Computed values

compound	case	theory	remark	average bond length at the Ba sites [Å]	smallest nearest-neighbor distance around Ba [Å]	effective number of nearest neighbors around Ba	maximum displacement of barium atoms from their ideal sites [Å]	average bond length at the Ca sites [Å]	smallest nearest-neighbor distance around Ca [Å]
superlattice of alternating (001) layers of perovskite BaTiO3 and CaTiO3	1 and 1 cation planes in turn, stress-free, space group Pmm2	r2SCAN+rVV10	not checked against measurements	2.826	2.757	11.8	0.13	2.585	2.462